[r2SCAN] Sn2NiLa in Cmcm, (110) face, no spin: specific surface energy = 0.9 J m-2
[r2SCAN] double perovskite WCaSr2O6 in P21/c, (10-1) face: specific surface energy = 1.2 J m-2
[r2SCAN] Cu2AgPSe4 in I-4, (121) face (remark: may be polar): specific surface energy = 0.3 J m-2
[r2SCAN] NdLuSc2O6 in Ibca, (111) surface: specific surface energy = 0.9 J m-2
[r2SCAN+rVV10] γ-Li3PS4, (120) face: specific surface energy = 0.4 J m-2
[r2SCAN+rVV10] Sc5SbTe5 in C2/m, (010) surface: specific surface energy = 0.5 J m-2
[r2SCAN] KCs3Ge in I-43m, (110) face (remark: perhaps lowered by a distortion): specific surface energy = 0.1 J m-2
[r2SCAN] Ta3CsO8 in R-3m, (01-12) face (remark: perhaps lowered by a distortion): specific surface energy = 1.1 J m-2
[r2SCAN] GaSc3C in Pm-3m, (110) face: specific surface energy = 1.7 J m-2
[r2SCAN] MnBaO3 in Pnma, (011) face: specific surface energy = 0.7 J m-2
[r2SCAN] ordered CdSe1.5S0.5 in P21, (010) face: specific surface energy = 0.3 J m-2
[r2SCAN] NbLiO2 in P63/mmc, (0001) face: specific surface energy = 1.1 J m-2
[r2SCAN+rVV10] Ag2Te3 in R-3m, (01-12) face: specific surface energy = 0.4 J m-2
[r2SCAN+rVV10] Sn2InBr5 in I4/mcm, (211) face: specific surface energy = 0.2 J m-2
[r2SCAN] Be2Cu6Si3 in Ibam, (001) face (remark: perhaps lowered by a distortion): specific surface energy = 0.8 J m-2
[r2SCAN] ordered HgAs1.5P0.5 in P21, (102) face: specific surface energy = 0.2 J m-2